Calculated properties

Compound  Symmetry  Case  Theory  Result  measured
B3 aluminum phosphide  -  ε_biax = +3% in the (001) plane  GW (G₀W₀@PBE)  computed smallest direct gap 3.750 eV  unstrained AlP (zincblende, F-43m): smallest direct gap 3.58 eV (300 K)
cubic K2CsP  Fm-3m, #225  -  DFT-r2SCAN  density 2.994 g/cm³; mean distance to the nearest neighbour 3.520 Å; lattice constant a 8.129 Å; mean distance from the P site to its 8 nearest neighbours 3.520 Å  -